DFT-r2SCAN predicts that ScPd₅Te (P4/mmm, #123) has a shear modulus of 42.6 GPa, a Young's modulus of 116 GPa, a Poisson ratio of 0.36, a density of 9.58 g/cm³, a hydrostatic bulk modulus of 136 GPa and a universal anisotropy index of 1.2. DFT-r2SCAN gives KBiCu₂S₃ (P-1, #2) a shear modulus of 15.8 GPa, a Young's modulus of 41.0 GPa, a Poisson ratio of 0.30, a density of 4.99 g/cm³, a hydrostatic bulk modulus of 33.8 GPa and a universal anisotropy index of 0.54. DFT-r2SCAN predicts that CrRu₃ (Imm2, #44) has a shear modulus of 156 GPa, a Young's modulus of 390 GPa, a Poisson ratio of 0.25, a density of 11 g/cm³, a hydrostatic bulk modulus of 264 GPa and a universal anisotropy index of 0.06. DFT-r2SCAN gives V₅CrGe₂ (P-4m2, #115) a shear modulus of 95.8 GPa, a Young's modulus of 243 GPa, a Poisson ratio of 0.27, a density of 7.16 g/cm³, a hydrostatic bulk modulus of 174 GPa and a universal anisotropy index of 0.14. r2SCAN+U predicts that Mg₂FeSbO₆ (P2₁/m, #11) has a shear modulus of 90.1 GPa, a Young's modulus of 231 GPa, a Poisson ratio of 0.28, a density of 5.17 g/cm³, a hydrostatic bulk modulus of 178 GPa and a universal anisotropy index of 0.11. DFT-r2SCAN predicts that Hf₂CrAl₃ (R-3m, #166) has a shear modulus of 98.4 GPa, a Young's modulus of 233 GPa, a Poisson ratio of 0.19, a density of 7.93 g/cm³, a hydrostatic bulk modulus of 123 GPa and a universal anisotropy index of 0.02. DFT-r2SCAN predicts that CaMg₂In₄ (I4/mmm, #139) has a shear modulus of 8.1 GPa, a Young's modulus of 22.9 GPa, a Poisson ratio of 0.41, a density of 5.22 g/cm³, a hydrostatic bulk modulus of 43.8 GPa and a universal anisotropy index of 4.8. DFT-r2SCAN predicts that CoAu₅ (P4/mmm, #123) has a shear modulus of 23.7 GPa, a Young's modulus of 67.6 GPa, a Poisson ratio of 0.43, a density of 17.4 g/cm³, a hydrostatic bulk modulus of 151 GPa and a universal anisotropy index of 1.0. DFT-r2SCAN gives ScMoGe (Pnma, #62) a shear modulus of 85.0 GPa, a Young's modulus of 213 GPa, a Poisson ratio of 0.25, a density of 6.77 g/cm³, a hydrostatic bulk modulus of 141 GPa and a universal anisotropy index of 0.53. DFT-r2SCAN predicts that Bi2O2(SO3) (P1) has a shear modulus of 32.3 GPa, a Young's modulus of 79.5 GPa, a Poisson ratio of 0.23, a density of 7.58 g/cm³, a hydrostatic bulk modulus of 47.6 GPa and a universal anisotropy index of 0.74. r2SCAN+U gives Ba3Sr5MnTi7O24 (Cm) a shear modulus of 91.7 GPa, a Young's modulus of 227 GPa, a Poisson ratio of 0.24, a density of 5.54 g/cm³, a hydrostatic bulk modulus of 144 GPa and a universal anisotropy index of 0.49. DFT-r2SCAN predicts that MgZr2C (P63/mmc) has a shear modulus of 24.2 GPa, a Young's modulus of 66.8 GPa, a Poisson ratio of 0.38, a density of 4.75 g/cm³, a hydrostatic bulk modulus of 90.4 GPa and a universal anisotropy index of 33. DFT-r2SCAN gives MgCu₄ (I4/m, #87) a shear modulus of 42.7 GPa, a Young's modulus of 114 GPa, a Poisson ratio of 0.34, a density of 7.33 g/cm³, a hydrostatic bulk modulus of 119 GPa and a universal anisotropy index of 3.1. r2SCAN+rVV10 predicts that ordered LaAs₀.₂₅P₀.₇₅ (Cmmm, #65) has a shear modulus of 47.6 GPa, a Young's modulus of 118 GPa, a Poisson ratio of 0.24, a density of 5.34 g/cm³, a hydrostatic bulk modulus of 76.5 GPa and a universal anisotropy index of 0.66. DFT-r2SCAN gives BiGa₂Al(BO₃)₄ (C2, #5) a shear modulus of 78.2 GPa, a Young's modulus of 207 GPa, a Poisson ratio of 0.32, a density of 5.30 g/cm³, a hydrostatic bulk modulus of 185 GPa and a universal anisotropy index of 0.55. DFT-r2SCAN gives ordered Ba₀.₅Sr₁.₅Sn (Pmc2₁, #26) a shear modulus of 15.9 GPa, a Young's modulus of 39.7 GPa, a Poisson ratio of 0.25, a density of 4.41 g/cm³, a hydrostatic bulk modulus of 26.0 GPa and a universal anisotropy index of 0.23.